Calculations on a wurtzite AlN(0001) film sandwiched between Ti-terminated TiN(111) electrodes under short-circuit conditions (8 cation planes thick, rock-salt TiN strained to fit the film, abrupt single-domain model, with 1 N added for each outermost cation at its top interface, polarized toward the top interface, at the interface that the polarization points toward) with r²SCAN+rVV10 (remark: not checked against measurements) yield an areal number density of film N to electrode Ti contacts of 36.0 per nm², a minimum N(film)–Ti(electrode) interatomic distance d_min of 2.03 Å, a mean interfacial bond length between film N and electrode Ti of 2.03 Å, an areal number density of film Al to electrode Ti contacts of 36.0 per nm², a minimum Al(film)–Ti(electrode) interatomic distance d_min of 3.36 Å and a mean interfacial bond length between film Al and electrode Ti of 3.37 Å.